Relaxed structures from a DFT study of Fe on Si's site at the C core of the 90° Shockley partial in SiC (F-43m)

They can include metastable forms and reference structures, such as a clean host or a free molecule. Learned potentials proposed many of the starting structures, and made any amorphous part.

The defect in the dipole's cell (C288FeSi287, net moment 4 μB), relaxed in r2SCAN:
576
Lattice="15.0888 -15.1411 0.0158 16.9147 15.1411 -0.0209 0 0 12.3218" pbc="T T T"
C 15.705 -12.929 0.018
Si 17.455 -12.287 0.017
C 12.051 -10.418 0.018
C 17.392 -10.4 0.011
Si 13.834 -9.781 0.015
C 8.441 -7.879 0.02
C 13.822 -7.886 0.01
Si 15.607 -7.256 0.008
Si 10.24 -7.241 0.008
C 15.645 -5.365 0.005
Si 22.696 -4.792 0.016
Si 6.601 -4.693 0.014
Si 12.091 -4.716 0.003
C 22.742 -2.909 0.013
C 27.845 -2.918 0.003
C 6.526 -2.803 0.009
C 12.196 -2.824 0.001
Si 2.876 -2.197 0.015
Si 14.034 -2.198 0.001
C 2.617 -0.31 0.037
C 14.294 -0.315 0.002
Si 0.811 0.319 0.011
Si 6.051 0.361 0.02
C 16.277 2.21 -0.005
C 27.259 2.162 0.01
Si 29.037 2.826 0.005
Si 12.823 2.898 -0.002
C 18.153 4.732 -0.002
C 23.545 4.683 0.027
C 12.866 4.764 0.002
Si 25.347 5.333 0.007
Si 14.629 5.377 -0.001
Si 19.949 5.354 0.003
C 9.34 7.241 -0.007
C 14.637 7.253 0.002
C 19.966 7.252 0.002
Si 11.104 7.852 0.014
Si 16.402 7.884 -0.003
Si 21.755 7.888 0.008
C 11.081 9.715 0.04
C 16.366 9.768 -0.007
C 21.732 9.79 -0.001
Si 12.828 10.355 0.002
Si 18.129 10.406 -0.007
C 18.034 12.295 -0.013
Si 14.47 12.901 -0.013
Si 24.506 -2.333 0.148
Si 10.914 0.501 0.138
Si 23.537 2.756 0.057
C 25.014 -0.513 0.547
C 26.481 -0.516 1.214
Si 8.814 0.506 1.167
C 20.03 -10.368 1.532
C 16.489 -7.888 1.547
C 21.775 -7.883 1.536
Si 18.26 -7.253 1.544
Si 23.546 -7.294 1.546
C 12.966 -5.354 1.549
C 18.292 -5.371 1.542
Si 20.066 -4.755 1.542
Si 9.368 -4.66 1.511
Si 14.772 -4.731 1.546
C 20.149 -2.871 1.535
C 14.88 -2.838 1.547
C 9.411 -2.732 1.451
Si 21.922 -2.273 1.545
Si 26.954 -2.315 1.543
Si 11.339 -2.151 1.527
Si 16.697 -2.205 1.537
C 22.165 -0.383 1.481
C 16.936 -0.319 1.523
Si 18.761 0.31 1.494
Si 30.167 0.294 1.531
C 3.26 2.227 1.538
C 13.647 2.219 1.539
C 18.959 2.198 1.524
C 8.448 2.319 1.467
Si 15.424 2.849 1.537
Si 20.792 2.804 1.529
Si 4.981 2.903 1.519
Si 10.2 2.947 1.524
C 15.495 4.736 1.539
C 20.845 4.709 1.54
C 26.237 4.668 1.543
C 10.219 4.796 1.536
Si 6.696 5.401 1.507
Si 11.989 5.381 1.542
Si 17.274 5.367 1.538
C 17.291 7.257 1.539
Si 13.748 7.871 1.543
Si 19.071 7.89 1.54
C 13.716 9.746 1.542
C 19.042 9.785 1.537
Si 15.468 10.387 1.532
Si 20.822 10.431 1.538
C 15.38 12.265 1.519
Si 17.114 12.925 1.526
C 16.893 14.816 1.523
C 13.042 -12.948 1.562
Si 14.807 -12.304 1.56
C 14.734 -10.413 1.554
Si 11.125 -9.809 1.558
Si 16.503 -9.775 1.551
C 11.128 -7.89 1.552
Si 12.928 -7.257 1.551
Si 7.544 -7.228 1.562
C 23.541 -5.447 1.553
C 7.55 -5.295 1.55
Si 25.29 -4.837 1.616
C 3.827 -2.814 1.559
Si 5.611 -2.144 1.571
C 5.338 -0.257 1.617
C 11.757 -0.299 1.589
Si 3.481 0.342 1.569
Si 13.5 0.328 1.557
C 24.371 2.105 1.647
Si 26.244 2.717 1.558
Si 22.652 5.33 1.566
C 11.989 7.244 1.552
C 22.666 7.253 1.55
C 25.255 -2.994 1.699
Si 23.918 0.229 1.846
C 9.092 -0.276 2.894
Fe 27.398 0.255 2.893
Si 8.602 -2.103 3.023
Si 21.341 0.269 3.012
Si 7.578 2.948 3.015
C 7.58 4.802 3.042
C 15.713 -12.931 3.097
Si 17.463 -12.289 3.097
C 12.04 -10.433 3.098
C 17.394 -10.404 3.09
Si 13.83 -9.791 3.094
Si 19.149 -9.762 3.082
C 8.44 -7.88 3.1
C 13.82 -7.893 3.09
C 19.132 -7.889 3.082
Si 15.606 -7.26 3.087
Si 20.896 -7.274 3.078
Si 10.236 -7.23 3.088
C 15.645 -5.369 3.084
C 20.906 -5.416 3.081
C 10.257 -5.302 3.074
Si 22.672 -4.843 3.086
Si 12.081 -4.704 3.088
Si 17.432 -4.737 3.082
Si 6.653 -4.635 3.096
C 22.68 -3.016 3.082
C 27.859 -2.898 3.085
C 12.165 -2.806 3.096
C 17.536 -2.849 3.078
C 6.647 -2.668 3.095
Si 2.869 -2.199 3.093
Si 14.025 -2.192 3.089
Si 19.326 -2.224 3.073
C 29.37 -0.394 3.055
C 2.626 -0.309 3.093
C 14.296 -0.308 3.11
C 19.547 -0.336 3.052
Si 0.824 0.317 3.081
Si 10.864 0.347 3.091
Si 16.104 0.323 3.082
C 11.014 2.237 3.059
C 16.284 2.211 3.075
C 21.655 2.158 3.092
C 27.192 2.216 3.106
C 5.822 2.352 3.071
Si 18.085 2.84 3.069
Si 29.026 2.795 3.083
Si 12.789 2.855 3.074
C 12.846 4.735 3.08
C 18.158 4.734 3.076
C 23.543 4.683 3.128
Si 25.348 5.333 3.091
Si 9.342 5.4 3.071
Si 14.618 5.362 3.079
Si 19.955 5.358 3.08
C 14.629 7.243 3.081
C 9.339 7.254 3.079
C 19.977 7.264 3.08
Si 11.108 7.849 3.097
Si 16.398 7.879 3.079
Si 21.771 7.906 3.086
C 11.093 9.703 3.121
C 16.363 9.765 3.076
C 21.763 9.83 3.078
Si 12.83 10.358 3.085
Si 18.126 10.404 3.075
C 18.03 12.292 3.069
Si 14.497 12.898 3.061
Si 6.014 0.501 3.218
Si 23.526 2.76 3.179
Si 24.362 -2.341 3.252
C 23.854 -0.506 3.714
Si 8.107 0.511 4.252
C 22.312 -0.499 4.395
C 13.04 -12.948 4.638
Si 14.809 -12.305 4.637
C 14.733 -10.413 4.634
C 20.03 -10.363 4.632
Si 11.145 -9.779 4.638
Si 16.503 -9.776 4.631
C 11.139 -7.872 4.628
C 16.488 -7.889 4.628
C 21.78 -7.877 4.619
Si 18.259 -7.256 4.622
Si 23.55 -7.279 4.634
Si 7.542 -7.228 4.64
Si 12.935 -7.249 4.628
C 12.972 -5.353 4.623
C 18.289 -5.376 4.622
C 23.551 -5.421 4.638
C 7.549 -5.298 4.636
Si 20.063 -4.766 4.619
Si 9.365 -4.662 4.626
Si 14.776 -4.73 4.624
C 20.139 -2.892 4.616
C 3.81 -2.832 4.628
C 14.886 -2.842 4.623
C 9.403 -2.733 4.621
Si 21.911 -2.326 4.604
Si 26.989 -2.266 4.614
Si 16.699 -2.205 4.618
Si 5.577 -2.144 4.632
C 16.938 -0.319 4.617
C 26.762 -0.346 4.58
Si 13.436 0.34 4.646
Si 18.74 0.315 4.598
Si 30.173 0.294 4.588
C 3.254 2.228 4.627
C 13.635 2.221 4.618
C 18.947 2.204 4.613
C 8.438 2.321 4.55
Si 15.422 2.846 4.614
Si 20.772 2.821 4.617
Si 4.978 2.91 4.623
Si 10.194 2.902 4.597
C 15.493 4.734 4.618
C 20.838 4.721 4.625
C 26.269 4.733 4.638
C 10.215 4.768 4.607
Si 22.645 5.343 4.649
Si 6.699 5.402 4.593
Si 11.983 5.371 4.623
Si 17.274 5.363 4.617
C 11.987 7.237 4.633
C 17.29 7.253 4.619
C 22.663 7.261 4.631
Si 13.748 7.867 4.623
Si 19.07 7.885 4.62
C 13.719 9.742 4.622
C 19.039 9.778 4.615
Si 15.469 10.388 4.619
Si 20.816 10.422 4.617
C 15.382 12.27 4.613
Si 17.119 12.927 4.61
C 16.912 14.82 4.606
Si 25.309 -4.816 4.674
C 25.295 -2.954 4.725
Si 11.296 -2.153 4.651
C 5.165 -0.282 4.686
C 11.576 -0.269 4.694
Si 3.42 0.334 4.652
C 24.548 2.156 4.742
Si 26.324 2.835 4.662
Si 24.99 0.291 4.93
C 7.826 -0.283 5.963
Si 21.512 0.262 6.039
Si 19.338 -2.221 6.147
Si 8.321 -2.136 6.095
C 19.633 -0.338 6.096
C 29.375 -0.34 6.144
Si 16.092 0.322 6.149
Si 27.591 0.287 6.108
C 21.686 2.161 6.134
C 5.874 2.257 6.147
Si 7.588 2.935 6.103
C 7.579 4.791 6.127
Si 9.345 5.388 6.145
Si 14.482 12.906 6.148
C 15.711 -12.928 6.18
Si 17.459 -12.285 6.178
C 12.054 -10.412 6.178
C 17.395 -10.398 6.172
Si 13.837 -9.778 6.176
Si 19.148 -9.743 6.164
C 8.44 -7.872 6.184
C 13.824 -7.882 6.171
C 19.138 -7.869 6.163
Si 15.609 -7.255 6.168
Si 20.908 -7.253 6.16
Si 10.24 -7.237 6.169
C 15.646 -5.364 6.166
C 20.931 -5.38 6.163
C 10.272 -5.326 6.154
Si 22.704 -4.784 6.177
Si 6.601 -4.692 6.175
Si 12.091 -4.715 6.164
Si 17.434 -4.734 6.162
C 22.761 -2.898 6.175
C 27.854 -2.911 6.161
C 6.526 -2.802 6.17
C 12.196 -2.823 6.161
C 17.54 -2.845 6.158
Si 2.879 -2.196 6.178
Si 14.034 -2.197 6.162
C 2.625 -0.309 6.203
C 14.294 -0.314 6.162
Si 0.823 0.32 6.178
Si 6.052 0.362 6.181
C 16.277 2.211 6.156
C 27.267 2.174 6.181
C 11.071 2.347 6.152
Si 18.078 2.842 6.152
Si 23.536 2.765 6.227
Si 29.047 2.834 6.165
Si 12.823 2.899 6.158
C 18.153 4.733 6.159
C 23.545 4.689 6.192
C 12.867 4.765 6.163
Si 25.345 5.345 6.176
Si 14.629 5.377 6.16
Si 19.948 5.355 6.164
C 9.341 7.244 6.154
C 14.637 7.255 6.163
C 19.967 7.253 6.163
Si 11.105 7.855 6.175
Si 16.402 7.884 6.161
Si 21.755 7.889 6.169
C 11.084 9.72 6.2
C 16.368 9.768 6.16
C 21.732 9.791 6.16
Si 12.832 10.357 6.159
Si 18.131 10.406 6.157
C 18.037 12.295 6.154
Si 24.531 -2.315 6.317
Si 10.914 0.501 6.298
C 25.064 -0.493 6.745
Si 8.814 0.506 7.328
C 26.597 -0.489 7.476
C 9.411 -2.731 7.612
C 22.17 -0.38 7.636
C 8.448 2.32 7.627
C 13.054 -12.934 7.718
Si 14.816 -12.295 7.719
C 14.738 -10.406 7.715
C 20.031 -10.367 7.693
Si 11.13 -9.801 7.719
Si 16.506 -9.772 7.712
C 11.13 -7.884 7.712
C 16.492 -7.885 7.708
C 21.777 -7.881 7.696
Si 12.93 -7.253 7.712
Si 18.262 -7.251 7.704
Si 23.548 -7.293 7.707
Si 7.543 -7.224 7.725
C 12.967 -5.352 7.71
C 18.294 -5.369 7.702
C 23.545 -5.444 7.714
C 7.55 -5.293 7.713
Si 20.069 -4.753 7.702
Si 9.368 -4.659 7.672
Si 14.773 -4.73 7.707
C 20.152 -2.869 7.694
C 3.828 -2.813 7.722
C 14.88 -2.837 7.707
Si 21.927 -2.271 7.704
Si 26.97 -2.325 7.709
Si 11.339 -2.151 7.688
Si 16.697 -2.205 7.697
Si 5.612 -2.143 7.734
C 11.757 -0.299 7.75
C 16.936 -0.318 7.684
Si 3.485 0.343 7.733
Si 13.5 0.328 7.718
Si 18.76 0.311 7.654
Si 30.184 0.312 7.687
C 3.261 2.228 7.7
C 13.647 2.22 7.699
C 18.958 2.199 7.685
Si 26.267 2.737 7.722
Si 15.424 2.849 7.698
Si 20.791 2.806 7.691
Si 4.983 2.904 7.681
Si 10.2 2.947 7.684
C 15.495 4.736 7.7
C 20.844 4.711 7.702
C 26.24 4.674 7.707
C 10.22 4.796 7.697
Si 22.65 5.333 7.73
Si 6.697 5.402 7.668
Si 11.989 5.382 7.702
Si 17.275 5.367 7.7
C 11.989 7.245 7.712
C 17.292 7.257 7.701
C 22.666 7.256 7.713
Si 13.748 7.874 7.704
Si 19.072 7.89 7.702
C 13.716 9.751 7.705
C 19.043 9.785 7.7
Si 15.466 10.393 7.698
Si 20.822 10.431 7.7
C 15.376 12.279 7.69
Si 17.114 12.928 7.691
C 16.895 14.82 7.69
Si 25.294 -4.835 7.778
C 5.34 -0.256 7.779
C 24.381 2.113 7.813
C 25.267 -2.99 7.862
Si 23.917 0.237 8.01
C 9.092 -0.276 9.055
Si 27.404 0.269 9.122
Si 19.149 -9.761 9.243
C 19.132 -7.889 9.243
Si 15.608 -7.257 9.247
Si 20.896 -7.275 9.239
Si 10.236 -7.229 9.249
C 15.646 -5.367 9.245
C 20.904 -5.417 9.242
C 10.257 -5.301 9.235
Si 22.67 -4.847 9.246
Si 12.082 -4.704 9.249
Si 17.432 -4.736 9.242
C 22.677 -3.021 9.24
C 17.536 -2.848 9.237
Si 19.326 -2.224 9.232
Si 8.602 -2.103 9.185
C 19.546 -0.336 9.211
C 29.281 -0.335 9.181
Si 0.824 0.322 9.242
Si 16.104 0.323 9.243
Si 21.34 0.269 9.169
C 11.014 2.238 9.22
C 16.284 2.211 9.236
C 27.242 2.168 9.231
C 5.822 2.352 9.232
Si 18.085 2.84 9.231
Si 29.032 2.82 9.231
Si 7.578 2.947 9.177
Si 12.789 2.855 9.235
C 12.846 4.736 9.241
C 18.158 4.733 9.237
C 7.58 4.802 9.203
Si 9.342 5.4 9.232
Si 14.618 5.363 9.24
Si 19.955 5.358 9.242
C 14.629 7.244 9.242
C 9.339 7.253 9.24
C 19.977 7.264 9.241
Si 16.397 7.881 9.24
Si 21.771 7.907 9.248
C 16.362 9.768 9.238
C 21.764 9.83 9.24
Si 18.126 10.405 9.237
C 18.028 12.294 9.231
Si 14.468 12.916 9.22
C 15.714 -12.927 9.259
Si 17.464 -12.287 9.259
C 12.05 -10.421 9.256
C 17.395 -10.403 9.251
Si 13.834 -9.782 9.254
C 8.441 -7.88 9.261
C 13.823 -7.887 9.25
Si 6.653 -4.635 9.258
C 27.849 -2.902 9.258
C 12.166 -2.805 9.257
C 6.648 -2.668 9.257
Si 2.869 -2.198 9.255
Si 14.025 -2.191 9.25
C 2.625 -0.308 9.256
C 14.296 -0.308 9.271
Si 10.865 0.347 9.252
C 21.655 2.157 9.252
Si 23.529 2.76 9.342
C 23.543 4.685 9.289
Si 25.349 5.333 9.253
Si 11.108 7.848 9.258
C 11.092 9.701 9.283
Si 12.828 10.359 9.251
Si 24.358 -2.347 9.413
Si 6.016 0.502 9.381
C 23.842 -0.514 9.858
Si 8.107 0.511 10.414
C 22.305 -0.505 10.552
C 26.726 -0.377 10.691
Si 30.148 0.306 10.746
C 8.438 2.321 10.711
C 13.034 -12.94 10.795
Si 14.806 -12.303 10.797
C 14.732 -10.411 10.795
C 20.029 -10.364 10.793
Si 11.147 -9.782 10.797
Si 16.502 -9.776 10.792
C 11.139 -7.873 10.789
C 16.487 -7.889 10.788
C 21.777 -7.881 10.78
Si 18.258 -7.257 10.783
Si 23.547 -7.284 10.795
Si 7.542 -7.229 10.801
Si 12.935 -7.249 10.789
C 12.972 -5.353 10.785
C 18.287 -5.377 10.783
C 23.544 -5.43 10.8
C 7.55 -5.299 10.797
Si 20.06 -4.769 10.78
Si 25.301 -4.827 10.837
Si 9.365 -4.662 10.787
Si 14.776 -4.731 10.785
C 20.134 -2.894 10.775
C 3.809 -2.832 10.788
C 14.886 -2.842 10.784
C 9.404 -2.734 10.782
Si 21.905 -2.332 10.761
Si 26.959 -2.269 10.788
Si 11.296 -2.154 10.813
Si 16.699 -2.206 10.779
Si 5.576 -2.144 10.793
C 5.164 -0.282 10.847
C 16.939 -0.32 10.778
Si 3.42 0.334 10.813
Si 13.436 0.34 10.807
Si 18.741 0.313 10.758
C 3.253 2.228 10.789
C 13.635 2.221 10.779
C 18.947 2.203 10.774
Si 15.422 2.846 10.775
Si 20.772 2.819 10.777
Si 26.334 2.809 10.801
Si 4.978 2.909 10.784
Si 10.194 2.902 10.758
C 15.492 4.734 10.779
C 20.838 4.72 10.786
C 26.275 4.714 10.787
C 10.215 4.767 10.768
Si 22.644 5.342 10.809
Si 6.698 5.399 10.754
Si 11.983 5.371 10.784
Si 17.274 5.363 10.777
C 11.987 7.236 10.794
C 17.29 7.252 10.779
C 22.663 7.26 10.793
Si 13.748 7.867 10.784
Si 19.07 7.885 10.781
C 13.716 9.741 10.784
C 19.039 9.778 10.776
Si 15.463 10.394 10.776
Si 20.816 10.422 10.778
C 15.37 12.284 10.766
Si 17.111 12.929 10.768
C 16.886 14.822 10.755
C 25.277 -2.975 10.888
C 11.575 -0.269 10.855
C 24.551 2.142 10.893
Si 24.972 0.255 11.081
C 7.826 -0.284 12.124
Si 21.512 0.258 12.201
Si 27.549 0.268 12.235
Si 19.146 -9.745 12.325
C 19.135 -7.872 12.324
Si 20.904 -7.257 12.321
C 20.924 -5.385 12.324
C 10.272 -5.328 12.315
Si 17.432 -4.736 12.323
C 17.539 -2.846 12.319
Si 19.337 -2.223 12.308
Si 8.32 -2.137 12.256
C 19.633 -0.34 12.257
C 29.346 -0.345 12.302
Si 16.093 0.322 12.31
C 21.685 2.157 12.292
C 5.874 2.256 12.308
C 11.071 2.346 12.313
Si 18.078 2.841 12.312
Si 7.587 2.934 12.264
C 7.578 4.79 12.288
Si 9.344 5.387 12.307
